Calculated properties

crystal & space group & method & result \\
\hline
orthorhombic Al4NP2As & Pmm2 & DFT-r2SCAN & lattice constant a 3.730 Å; lattice constant b 3.733 Å; lattice constant c 10.29 Å; density 3.001 g/cm³; mean distance to the nearest neighbour 2.232 Å; shortest distance from As to its first shell of neighbours 2.389 Å \\
triclinic HgGaAlTe3Se & P1 & DFT-r2SCAN & density 5.762 g/cm³; mean distance to the nearest neighbour 2.560 Å; lattice constant a 6.115 Å; lattice constant b 6.147 Å; lattice constant c 7.203 Å; mean distance from Te to its 3 nearest neighbours 2.700 Å \\